At the EAM (force field) level, PtPd₂Al in No. 140 (remark: doubtful) shows a lowest optical phonon frequency at Γ (imaginary shown as negative) of 108.8 1/cm.

According to MACE-MPA-0 (machine-learned potential), La2Ti2O7 in C2/m has a lowest optical phonon frequency at Γ (imaginary shown as negative) of 72.18 1/cm.

At the rVV10 level, HfSnPtS₆ in No. 149 shows a lowest optical phonon frequency at Γ (imaginary shown as negative) of 31.83 1/cm.

At the DFT (PBEsol) level, RuFeRhGa in No. 216 shows a lowest optical phonon frequency at Γ (imaginary shown as negative) of 206.7 1/cm.